First-principles data

CaAuSn (Imm2), r2SCAN-relaxed structure, a < b < c by r2SCAN + Boltzmann transport with a constant relaxation time (remark: this method missed its lab check on Hall coefficients for a constant mean free path; a component's sign depends on the scattering that is assumed; so anisotropic that a polycrystal's value can lie far from the mean) → weak-field ordinary Hall coefficient at 295 K with the magnetic field along the a axis 3.34 ×10⁻¹⁰ m³/C, ordinary Hall effect (OHE) coefficient in a weak b-axis magnetic field at 295 K (negative for electrons) 32.4 ×10⁻¹⁰ m³/C, R_H (ordinary, B → 0, B ∥ c, T = 295 K, negative if electron-like) 1.98 ×10⁻¹⁰ m³/C, orientationally averaged weak-field ordinary Hall coefficient at 295 K 12.6 ×10⁻¹⁰ m³/C
sapphire (Al2O3), N-on-O substitution, charge 0, spin 1/2, about C2 symmetry, nucleus: N with 4 Al at 1.89 to 2.02 Å, part of the defect and with the most spin by DD-PBE0 on HSE06 geometries → ¹⁴N isotropic hyperfine coupling constant 20.1 MHz, b(¹⁴N) in A∥ = a + 2b 38.7 MHz, ¹⁴N nuclear quadrupole coupling constant 6.28 MHz, atomic spin population (Voronoi partitioning) 0.830 electrons
ruthenium at the Σ9 (221)[1-10] symmetric tilt grain boundary in fcc copper, solute replacing Cu at 0.5 Å from the GB plane, coverage of 1 atom per 0.77 nm² by DFT-r2SCAN (remark: this method missed its lab check) → solute binding energy relative to a substitutional site in bulk Cu, negative if bound 0.29 eV
MgO (Fm-3m), S on O's site, net spin 1 μB at charge +1 and 0 μB at charge 0 by DD-r2SCAN → mass-weighted displacement ΔQ between charge states +1 and 0 1.32 amu^½ Å, maximum atomic displacement between charge states +1 and 0 0.13 Å
NiAl (Pm-3m), Na diffusion via vacancies, replacing aluminum, paired with a vacancy on the Al sublattice, rich limits from elemental solids or vacancy formation energy falling to zero, secondary compounds ignored by RPBE on r2SCAN geometries (remark: the same calculation in r2SCAN missed its lab check; an upper bound; diffusion in real samples may be far faster) → diffusion activation energy at the equilibrium vacancy concentration under Ni-rich conditions 2.44 eV, diffusion activation energy at the equilibrium vacancy concentration under Al-rich conditions 3.48 eV
electron-induced heterolytic cleavage of gas-phase NbI into the Nb cation and the I anion by B2GP-PLYP-D3(BJ)//ωB97X-D3(BJ) (remark: not checked against measurements; an atom's spin-orbit lowering may be too small) → thermochemical onset at 0 K 7.10 eV
wurtzite AlN with Zn on 16.7% of the cation sites and Si on 16.7% of the cation sites, (0001) film at +3% biaxial strain, one quasi-random Al32Zn8Si8N48 cell by r2SCAN+rVV10 → average Born dynamical charge of N transverse to the c axis -2.57 e, mean Z*_33 of N (3 ∥ c) -2.71 e
reaction Mo(acac)* → Mo* + acac* on Mo(321), acac: acetylacetonate by rev-vdW-DF2 → r(Mo···C) of the scissile bond in the transition structure 3.11 Å, magnitude of the imaginary frequency at the transition state in the rigid-slab approximation 70 cm⁻¹, net charge on the adsorbate at the saddle point (Bader partitioning) -1.11 e, zero-point vibrational energy correction to the forward reaction barrier 0.03 eV
amorphous Al2SiO5, reaction Si-O + H2O → Si-OH + H-O of one molecule with one Si-O bond, at one 1.61 Å bond picked for a low product, with the attacked Si bonded to 4 O, and the leaving O to 1 Si and 1 Al at an angle of 113° to the bond by r2SCAN on r2SCAN+rVV10 geometries (remark: not checked against measurements; a learned potential made the glass; other bonds change too; the search is unsure in glasses with a metal) → energy of the molecular precursor state relative to the gas-phase molecule plus the empty glass -1.50 eV
Be-doped rock-salt MgO (2 Be replacing Mg in 16 formula units), one quasi-random cell, (111) film clamped to the lattice of VN, space group P1, pseudocubic axes a ≤ b ≤ c by DFT-PBEsol (remark: not checked against measurements) → lattice constant a 4.122 Å, lattice parameter b 4.122 Å, c lattice parameter 4.123 Å, volume per formula unit 17.50 Å^3, largest cell-angle deviation Δθ_max from 90° 1.3 °
CH3C(CH)OH on Ni(111) by rev-vdW-DF2 → net charge of the adsorbed species by Bader analysis -0.22 e, ΔΦ_ads at an area of 0.85 nm² per adsorbate -0.71 eV, ω_max of the adsorbate (harmonic) 3179 cm⁻¹
the gas-phase ion-pair formation e⁻ + SnMe2(vinyl) → SnMe2⁺ + C2H3⁻ + e⁻ by r2SCAN-D4//ωB97X-D3(BJ) (remark: not checked against measurements) → thermochemical onset at 0 K 9.06 eV
SiO2(101) (α-cristobalite, single SiOH: 4.9 nm⁻²), O atom (in C2H6InO3; bonded to C, O and In) of the adsorbed product of the step O-InMe2* + O3 → O-InMe(OOOMe)* (earlier: InMe3 binds at O-H and loses Me as CH4), surface concentration Γ = 0.61 nm⁻² by r2SCAN ΔSCF on r2SCAN+rVV10 geometries (remark: not checked against measurements; the product may have lower forms) → O 1s core-level shift (CLS) from O bonded to O in the free O3 molecule -2.27 eV, initial-state contribution to the O 1s core-level shift relative to O bonded to O in gas-phase O3 -0.49 eV, final-state effect on the oxygen 1s core-level shift from oxygen bonded to another O atom in an isolated O3 molecule -1.78 eV
otherwise adsorbate-free Al0.5Ga0.5N(10-10) surface, reaction H* + H* → H2(g) (recombinative desorption) at two bonded surface atoms (Ga-H and N-H), 1.27 nm² surface cell by HSE06-D3(BJ)//r2SCAN+rVV10 (remark: r2SCAN+rVV10 missed its lab check on barriers; one random arrangement of the alloy) → reaction barrier 2.49 eV, reverse barrier from the adsorbed products 0.69 eV
the gas-phase dissociative electron attachment e⁻ + CFI → CF⁻ + I by CCSD(T)//ωB97X-D3(BJ) (remark: not checked against measurements) → thermochemical onset at 0 K 1.48 eV
amorphous InGaZnO4 quenched at 3 K/ps, Zn atom (bonded to 4 O; 3.77 Å from the defect) at interstitial H (charge -1; as H on metal; nearest metals Ga at 1.7 Å, Zn at 1.9 Å, Ga at 2.4 Å, Ga at 2.6 Å and Ga at 3.2 Å) by HSE06 on r2SCAN geometries (remark: such values missed their lab check; a learned potential made the glass; usually not the lowest form at this charge) → ⁶⁷Zn quadrupolar coupling constant C_Q 15.3 MHz